Simulation summary

r2SCAN molecular dynamics predicts that the recoil ejection of Ni from the surface of clean Ni(110) (0.68 nm² cell at 0 K, one run after an energy transfer of 5.728 eV knocks the outermost Ni outward along the normal, initially 7 Ni–Ni bonds to the surface) has a force pulling the Ni back (at 13.68 fs) of 2.18 eV/Å, a force pulling the Ni back (at 25.4 fs) of 2.24 eV/Å, a force pulling the Ni back (at 41.56 fs) of 1.95 eV/Å, a force pulling the Ni back (at 60.96 fs) of 1.45 eV/Å, a force pulling the Ni back (at 80.51 fs) of 1.20 eV/Å and a force pulling the Ni back (at 109.64 fs) of 0.76 eV/Å.